Compound  System  Method  Remark  ⁷¹Ga QCC (C_Q) [MHz]
amorphous InGaZnO4 quenched at 3 K/ps  Ga atom (bonded to 4 O; 3.60 Å from the defect) at interstitial H (charge -1; as a hydroxyl; nearest metals Ga at 2.3 Å, Zn at 2.5 Å, Zn at 2.6 Å, In at 3.0 Å and Zn at 3.1 Å)  LAK on r²SCAN geometries  such values missed their lab check; a learned potential made the glass; it may ionize in a larger cell; metals trap two of the electrons, and in HSE06 such forms are almost never as stable as charge +1  20.2